GW (G0W0@r2SCAN) run on ordered In₀.₆Al₀.₄As in R3m, [0001] axis strained uniaxially by +3% finished: calculated smallest direct gap = 0.816 eV
HSE06 run on SrZrP₂O₈ in C2/m finished: calculated smallest direct gap = 5.963 eV, shear modulus (Hill average) = 41.25 GPa, Young's modulus (Hill average) = 102.2 GPa, Poisson's ratio (Hill average) = 0.238, longitudinal speed of sound in a polycrystal = 5.771 km/s, transverse speed of sound in a polycrystal = 3.382 km/s